{"formula": "SiO₂", "sg": "P3₁21", "case": "decohesion between adjacent (101̄1) planes, alpha-quartz phase, O termination on both faces, corrugated cut with an interlock depth of 0.76 Å", "xc": "DFT-r2SCAN", "remark": "the electronic state may change as the cut opens; this cut was chosen for its relaxed work, and a flat one may break fewer bonds; the indices depend on the axes' setting, which may be turned 180° about c from the usual one; on a k-mesh that may miss the band edges", "calculated Eg (rigid opening δ = 0.15 Å) [eV]": 6.46, "calculated Eg (rigid opening δ = 0.3 Å) [eV]": 6.08, "calculated Eg (rigid opening δ = 0.45 Å) [eV]": 5.50, "calculated Eg (rigid opening δ = 0.53 Å) [eV]": 5.10, "calculated Eg (rigid opening δ = 0.6 Å) [eV]": 4.72, "calculated Eg (rigid opening δ = 0.8 Å) [eV]": 3.53}
{"formula": "AlN", "sg": "P6₃mc", "case": "B4 structure, fully relaxed (pure) shear in the (112̄2)[1̄1̄23] system", "xc": "HSE06 on r²SCAN geometries", "remark": "on a coarse k-mesh that may miss the band edges", "energy gap Eg at the strain of maximum r2SCAN stress [eV]": 4.54}
{"formula": "Si", "sg": "Fd3̄m", "case": "shear plane (001), shear direction [100], remaining stresses zero", "xc": "DFT-r2SCAN", "remark": "on a k-mesh that may miss the band edges; past the first instability in r2SCAN", "calculated band gap at 24.5% shear strain [eV]": 0.00, "calculated band gap at 25.6% shear strain [eV]": 0.00, "calculated band gap at 28% shear strain [eV]": 0.00, "calculated band gap at 31.5% shear strain [eV]": 0.00}
{"formula": "MgO", "sg": "Fm3̄m", "case": "decohesion between adjacent (110) planes, both surfaces Mg–O terminated, initial interplanar distance 1.48 Å at the cleavage plane", "xc": "DFT-r2SCAN", "remark": "on a k-mesh that may miss the band edges", "calculated Eg (rigid opening δ = 1.05 Å) [eV]": 3.42, "calculated Eg (rigid opening δ = 1.4 Å) [eV]": 2.81, "calculated Eg (rigid opening δ = 1.9 Å) [eV]": 2.23, "calculated Eg (rigid opening δ = 2.6 Å) [eV]": 1.85, "calculated Eg (rigid opening δ = 3.6 Å) [eV]": 1.75}
{"formula": "Al₂O₃", "sg": "R3̄c", "case": "corundum-type, under uniaxial compressive stress along [0001]", "xc": "DFT-r2SCAN", "remark": "on a k-mesh that may miss the band edges", "calculated Eg under 0% compression [eV]": 7.19, "calculated Eg under 0.8% compression [eV]": 7.17, "calculated Eg under 2% compression [eV]": 7.13, "calculated Eg under 4% compression [eV]": 7.01, "calculated Eg under 6% compression [eV]": 6.85, "calculated Eg under 8% compression [eV]": 6.62}
{"formula": "Σ5 (210)[001] symmetric tilt grain boundary in diamond-cubic Ge", "xc": "DFT-HSE06", "remark": "from thin grains and few k-points, so it can be tenths of an eV off", "calculated band-gap energy [eV]": 0.81, "highest occupied level minus bulk valence band maximum [eV]": -0.10, "E_LUL − E_CBM,bulk [eV]": 0.00}
{"formula": "GaAs", "sg": "F-43m", "case": "in shear on (110) along [001], other stresses relaxed", "xc": "HSE06 on r²SCAN geometries", "remark": "on a coarse k-mesh that may miss the band edges", "energy gap Eg at the strain of maximum r2SCAN stress [eV]": 0.00}
{"formula": "GaN", "sg": "P6₃mc", "case": "periodically ordered alloy containing 1 In_Ga per 6 Ga lattice sites, wurtzite, charge-neutral Ga₅InN₆ supercell, space group P31m, (101̄0)[1̄21̄0] shear, other stress components relaxed", "xc": "HSE06 on r²SCAN geometries", "remark": "on a coarse k-mesh that may miss the band edges", "band gap at the r2SCAN peak stress (highest occupied to lowest unoccupied level, zero if the solute adds carriers) [eV]": 1.92}
{"formula": "the (301)[010] symmetric tilt grain boundary in rutile SnO2", "xc": "DFT-HSE06", "remark": "from thin grains and few k-points, so it can be tenths of an eV off", "calculated band-gap energy [eV]": 2.97, "highest occupied level minus bulk valence band maximum [eV]": -0.05, "E_LUL − E_CBM,bulk [eV]": 0.01}
{"formula": "InP", "sg": "F-43m", "case": "cleavage on the (110) plane, cut between atomic planes 2.09 Å apart, with In and P outermost on both sides", "xc": "DFT-r2SCAN", "remark": "on a k-mesh that may miss the band edges", "calculated Eg (rigid opening δ = 1.05 Å) [eV]": 0.66, "calculated Eg (rigid opening δ = 1.4 Å) [eV]": 0.56, "calculated Eg (rigid opening δ = 1.9 Å) [eV]": 0.48, "calculated Eg (rigid opening δ = 2.6 Å) [eV]": 0.46, "calculated Eg (rigid opening δ = 3.6 Å) [eV]": 0.50}
{"formula": "LiNbO₃", "sg": "R3c", "case": "LiNbO₃-type, (0001)[11̄00] shear, other stress components relaxed", "xc": "HSE06 on r²SCAN geometries", "remark": "on a coarse k-mesh that may miss the band edges", "energy gap Eg at the strain of maximum r2SCAN stress [eV]": 4.81}
{"formula": "SiC", "sg": "P6₃mc", "case": "polytype 4H, unconfined compression, loading axis [21̄1̄0]", "xc": "DFT-r2SCAN", "remark": "on a k-mesh that may miss the band edges", "calculated Eg under 0% compression [eV]": 2.61, "calculated Eg under 0.8% compression [eV]": 2.52, "calculated Eg under 2% compression [eV]": 2.39, "calculated Eg under 4% compression [eV]": 2.13, "calculated Eg under 6% compression [eV]": 1.84, "calculated Eg under 8% compression [eV]": 1.52}
{"formula": "Si3N4", "sg": "P63/m", "case": "β-Si3N4-type structure, in shear on (10-10) along [-12-10], other stresses relaxed", "xc": "DFT-r2SCAN", "remark": "on a k-mesh that may miss the band edges", "calculated band gap at 0% shear strain [eV]": 4.99, "calculated band gap at 1.4% shear strain [eV]": 4.99, "calculated band gap at 3.5% shear strain [eV]": 4.97, "calculated band gap at 7% shear strain [eV]": 4.88, "calculated band gap at 10.5% shear strain [eV]": 4.56, "calculated band gap at 14% shear strain [eV]": 4.19}
{"formula": "ZnO", "sg": "P63mc", "case": "wurtzite structure, in shear on (11-22) along [-1-123], other stresses relaxed", "xc": "HSE06 on r²SCAN geometries", "remark": "on a coarse k-mesh that may miss the band edges", "energy gap Eg at the strain of maximum r2SCAN stress [eV]": 2.28}
{"formula": "CaF₂", "sg": "Fm3̄m", "case": "CaF2 prototype, tensile axis ∥ [110], all other σij = 0", "xc": "DFT-r2SCAN", "remark": "on a k-mesh that may miss the band edges; past the first instability in r2SCAN", "calculated bandgap under a tensile strain of 12.5% [eV]": 7.51, "calculated bandgap under a tensile strain of 15% [eV]": 7.40, "calculated bandgap under a tensile strain of 17.5% [eV]": 7.28, "calculated bandgap under a tensile strain of 20% [eV]": 7.17, "calculated bandgap under a tensile strain of 22.5% [eV]": 7.05, "calculated bandgap under a tensile strain of 25% [eV]": 6.95}
{"formula": "free-standing monolayer antimonene (buckled honeycomb)", "xc": "dielectric-dependent range-separated hybrid r²SCAN", "calculated energy gap [eV]": 2.53}
{"formula": "Σ15 (5-12)[11-2] symmetric tilt grain boundary in diamond-cubic C", "xc": "DFT-HSE06", "remark": "from thin grains and few k-points, so it can be tenths of an eV off; a lower structure may exist", "calculated band-gap energy [eV]": 5.31, "highest occupied level minus bulk valence band maximum [eV]": -0.28, "E_LUL − E_CBM,bulk [eV]": -0.32}
{"formula": "the (-111) twin boundary in monoclinic HfO2", "xc": "DFT-HSE06", "remark": "from thin grains and few k-points, so it can be tenths of an eV off; the two grains' band edges are offset, which narrows the gap", "calculated band-gap energy [eV]": 5.67, "highest occupied level minus bulk valence band maximum [eV]": -0.01, "E_LUL − E_CBM,bulk [eV]": 0.08}
{"formula": "free-standing monolayer PdSe2 (pentagonal)", "xc": "rev-vdW-DF2", "calculated energy gap [eV]": 1.39}